Simulation summary

When CaLa2InC (P4/mmm) is calculated with r²SCAN, the absolute value of the nuclear quadrupole coupling constant of lanthanum is 151 MHz, the frequency of the uppermost La NQR line is 31.9 MHz, the electric field gradient (EFG) Vzz at indium nuclei is 0.62 ×10²¹ V/m², the In-site field-gradient asymmetry parameter is 0.00, the absolute value of the nuclear quadrupole coupling constant of indium is 11.5 MHz and the frequency of the uppermost In NQR line is 1.92 MHz.